With r2SCAN, we obtain for an O atom (bonded to 2 In and 1 Ga; 3.94 Å from the defect) at an O vacancy holding one H (charge +1; as H on metal; the missing O was bonded to 3 In; nearest metals In at 2.2 Å, In at 2.2 Å, In at 3.0 Å, Zn at 3.2 Å and In at 3.7 Å) in a-InGaZnO<sub>4</sub> at a low density of 4.75 g/cm³ (remark: not checked against measurements; a learned potential made the glass; without the cell's charged background, about 0.2 eV higher per unit of positive charge; with the core hole its sign may differ) an initial-state O 1s core-level binding energy shift relative to the O average in the defect-free film of -0.05 eV and an O 1s binding energy shift without final-state effects, relative to the same atom in the absence of the defect of 0.05 eV.